DFT results

sodium silver lutetium oxide NaAgLu2O4 [I-4m2]; GGA-PBEsol; calculated density 8.769 g/cm3; lattice parameter a 4.467 Å; c-axis lattice parameter 10.34 Å; mean Ag-site bond distance (CN = 4) 2.264 Å
rhombohedral Al4C3, ε_biax = -1.5% in the (0001) plane; WC; calculated band gap 1.2 eV [expt.: unstrained Al4C3 (R-3m): band gap 2.0 eV (approximate value)]